Formula & Case & Functional & Remark & Mean bond distance of the stretching bonds [angstrom] \\
\hline
α-cristobalite SiO2(101) surface with 4.9 single silanol groups per nm² & band of the Si-O stretch of OH bonded to Al and Si (one mode per cell) at the reacting site after the step Al-O-H* + HfCl4 → Al-O-HfCl3* + HCl (earlier: AlMe3 monomer binds at O-H and loses Me as CH4, then H2O replaces the grafted group's Me with OH, releasing CH4 (twice)), 1.6 nm² cell & PBEsol & the product may have lower forms & 1.683 \\